Simulation summary

formula	symmetry	case	theory	result
baddeleyite-type titanium dioxide	P2_1/c	native oxygen interstitial (O(i))	r²SCAN with HSE06 band edges	trap level Et − Ev (+2/+1) 0.85 eV; trap depth Ec − Et (+2/+1) 2.99 eV; trap level Et − Ev (+1/0) 1.26 eV; trap depth Ec − Et (+1/0) 2.57 eV; trap level Et − Ev (0/−2) 2.12 eV; trap depth Ec − Et (0/−2) 1.71 eV
triclinic K2H7P3O9	P-1	(101) face, terminated by H (out of HO) over O, H, HO, P, O (out of HO) and P	DFT (r2SCAN)	surface energy per unit area 0.2 J m⁻²